DFT results

r2SCAN run on amorphous InGaZnO4 of low density (5.24 g/cm³), Ga atom (bonded to 4 O; 3.13 Å from the defect) at an O vacancy (charge 0; the missing O was bonded to 2 In and 1 Ga; nearest metals In at 2.4 Å, In at 2.5 Å, Ga at 3.1 Å, Ga at 3.4 Å and In at 3.5 Å) (remark: such values missed their lab check; a learned potential made the glass; the sign means little, as η is near 1) finished: ⁷¹Ga QCC (C_Q) = -14.8 MHz, electric field gradient asymmetry parameter = 0.99